Computed values

rhombohedral ScAlSb2 (11-20) surface in R3m, 6.7 Å thick | GGA-PBE (remark: doubtful: the cell's symmetry or starting geometry may have kept it from a lower structure) | ionization potential 4.67 eV
TaC, (110) slab, approximately 8 Å thick, with Nb on the outermost Ta sites | GGA-PBEsol | work function 3.85 eV
tetragonal ZnMn2Se4 in I41/amd, Zn-site Mg (Mg_Zn), 1 in every 4 substituted | SCAN | density of states within about 0.4 eV of the Fermi level 0.343 states/eV per atom | spin polarisation near the Fermi level 99.35 % | net spin moment of the cell 32 μB | largest spin moment on one atom 4.041 μB
trigonal InAl2As2P in P3m1, neutral P-on-As antisite defect (P_As) (next to 4 Al), 54-site supercell, all Δμ = 0 relative to the elemental phases | r2SCAN+D3(BJ) (remark: doubtful: it includes the strain energy of another functional's geometry) | formation energy -0.12 eV
tetragonal Hf3Ge2 (100) surface in P4/mbm, 3.6 Å thick | r2SCAN meta-GGA | density of states within about 0.2 eV of the Fermi level 1.272 states/eV per atom
Zr2O2TeS in P21 | DFT-LDA | volume 16.4 Å³ per atom
monoclinic ordered RuGe0.5Si0.5 (001) surface in P21, 14.3 Å thick | GGA-PBEsol | work function 4.63 eV
trigonal ordered Zr0.5Hf0.5Cl3 in P-31m | rVV10 (remark: doubtful: it includes the strain energy of another functional's geometry) | formation energy -1.92 eV per atom